| Compound | Space group | Functional | Result |
|---|---|---|---|
| angelellite (Fe4O3(AsO4)2) | P-1 | r2SCAN+U | magnetization M 0.00 μB/atom |
| Hf2Ti2C3 | C2/m | r2SCAN | magnetization M 0.00 μB/atom |
| Zn3Al2Te6 | R3 | G₀W₀@r2SCAN | computed direct–fundamental quasiparticle gap difference (G₀W₀, electron–hole interaction neglected) 0.00 eV |
| Bi2 Co1 Fe1 O6(10-14) surface | R3 | r2SCAN | surface formation energy 0.98 J m-2 |